DFT results

* LiTiNi₂ (space group Fm3̄m, No. 225): DFT (PBEsol) formation energy per atom -0.2 eV/atom
* Li₃IrPd₂ (space group P6̄m2, No. 187): DFT (r2SCAN) formation energy per atom -0.4 eV/atom
* LuBiTe₃ (space group R3m, No. 160): r2SCAN+D4 formation energy per atom -0.9 eV/atom
* Na₃TmHg₂Pb₂ (space group R3m, No. 160): DFT (r2SCAN) formation energy per atom -0.3 eV/atom
* SrLuTcH₆ (space group R3m, No. 160): DFT (r2SCAN) formation energy per atom -0.5 eV/atom
* HfS₂ (space group P3̄m1, No. 164): DFT (r2SCAN) formation energy per atom -1.8 eV/atom
* Th2PaPd5 (space group Amm2): DFT (r2SCAN) formation energy per atom -0.8 eV/atom
* Th2O2Te3 (space group P4mm): r2SCAN+rVV10 formation energy per atom -2.3 eV/atom
* SrUO₄ (space group Cmmm, No. 65): DFT (r2SCAN) formation energy per atom -3.4 eV/atom [measured: SrUO4 (β, Pbcm): formation enthalpy -1988.4 kJ/mol (298 K, solution calorimetry)]
* Tl₂TiO₃ (space group Cmcm, No. 63): r2SCAN+rVV10 formation energy per atom -2.0 eV/atom
* Er₅Ga₃ (space group P6₃/mcm, No. 193): DFT (r2SCAN) formation energy per atom -0.6 eV/atom
* AgCaCl₃ (space group Cmcm, No. 63): DFT (r2SCAN) formation energy per atom -1.9 eV/atom
* Sr₃MgPt₂ (space group P2₁/m, No. 11): r2SCAN+rVV10 formation energy per atom -0.7 eV/atom
* Na2ThSb2 (space group P-3m1): DFT (r2SCAN) formation energy per atom -0.8 eV/atom
* YScAl₂ (space group Fm3̄m, No. 225): DFT (r2SCAN) formation energy per atom -0.4 eV/atom
* TaNCl (space group P2₁/m, No. 11): r2SCAN+rVV10 formation energy per atom -1.4 eV/atom
* CsAu(OH)₂ (space group P1, No. 1): DFT (r2SCAN) formation energy per atom -1.0 eV/atom
* MgCdGa (space group F4̄3m, No. 216): DFT (PBEsol) formation energy per atom -0.1 eV/atom
* Ca4HF7 (space group Pm): DFT (r2SCAN) formation energy per atom -3.8 eV/atom
* LuScPtAu (space group F4̄3m, No. 216): DFT (r2SCAN) formation energy per atom -1.1 eV/atom
* Cs₄Te₂Cl₃ (space group P4/mmm, No. 123): r2SCAN+rVV10 formation energy per atom -1.8 eV/atom
* LaBiO₂S (space group P3m1, No. 156): DFT (r2SCAN) formation energy per atom -2.2 eV/atom
* LiCuIn₂S₄ (space group I4̄, No. 82): DFT (r2SCAN) formation energy per atom -0.9 eV/atom
* RbTaB₆O₁₂ (space group R3, No. 146): r2SCAN+rVV10 formation energy per atom -2.7 eV/atom